Computed values

1. F-Si(100) surface (2×1, 1 F on each dimer atom), etch step (*Si)2(*SiF)SnF + HF(g) → (*Si)(*SiF)SnF2 + *SiH (HF breaking the Sn-Si back bond; Sn in place of the reacting Si atom), lateral cell size: 1.18 nm²: transition-state theory on r2SCAN+rVV10 (remark: this method missed its lab check on barriers) log10 reaction rate (s⁻¹ per free site, from gas, 1 Torr, 250 °C) -5.4, log10 reaction rate (s⁻¹ per free site, from gas, 1 Torr, 600 °C) -2.0, log₁₀[k(25 °C)/s⁻¹] for reaction from the adsorbed complex -12.2, log₁₀[k(250 °C)/s⁻¹] for reaction from the adsorbed complex -1.4, log₁₀[k(600 °C)/s⁻¹] for reaction from the adsorbed complex 4.4
2. clean Si(001)-2x1, reaction SiH2Cl2(g) → SiHCl2* + H* (dissociative adsorption) at the two atoms of one dimer (bare Ge and bare Ge), 2.36 nm² simulation cell: transition-state theory on r2SCAN+rVV10 (remark: this method missed its lab check on barriers) base-10 logarithm of the per-site rate (s⁻¹, per free site) of barrier crossing from the gas at 1 Torr and 400 °C 0.4, base-10 logarithm of the per-site rate (s⁻¹, per free site) of barrier crossing from the gas at 1 Torr and 600 °C 0.6, base-10 logarithm of the per-site rate (s⁻¹, per free site) of barrier crossing from the gas at 1 Torr and 800 °C 0.8, base-10 logarithm of the per-site rate (s⁻¹, per free site) of barrier crossing from the gas at 1 Torr and 1000 °C 1.0, lg(k/s⁻¹), adsorbed state → TS, at 400 °C 8.3, lg(k/s⁻¹), adsorbed state → TS, at 600 °C 9.1
3. amorphous SiO2 slab terminated with OH at an areal density of 4.1 nm⁻², etch step (*O)SiF3 + HBr(g) → *OH + SiBrF3(g) (HBr breaking the last Si-O back bond; once the site has reacted with 2 HF), scission of the 1.60 Å bond at the Si with starting bonds Si-F 1.56, 1.57, 1.57 Å and Si-O 1.60 Å, in-plane cell area 1.45 nm²: transition-state theory on RPBE//r2SCAN+rVV10 (remark: r2SCAN+rVV10 missed its lab check on barriers; a lower path may exist; one patch of a glass that a learned potential made; one site of one small amorphous model; the surface is metastable, as it has a lower form) log10 reaction rate (s⁻¹ per free site, from gas, 1 Torr, 25 °C) -20.0, log10 reaction rate (s⁻¹ per free site, from gas, 1 Torr, 250 °C) -10.6, log10 reaction rate (s⁻¹ per free site, from gas, 1 Torr, 600 °C) -5.5